According to PBE+U, NaSrFe₂F₇ [Imma] has a computed E_CBM − E_VBM over the mesh k-points only (may exceed the true E_g, taken as 0 if below 0.1 eV) of 3.33 eV.

At the PBE+U level, Na₄BiCo₃O₈ [R3̄m] shows a computed E_CBM − E_VBM over the mesh k-points only (may exceed the true E_g, taken as 0 if below 0.1 eV) of 0.00 eV.

According to r2SCAN, CoBi₂CrO₆ [P1̄] has a computed E_CBM − E_VBM over the mesh k-points only (may exceed the true E_g, taken as 0 if below 0.1 eV) of 0.30 eV.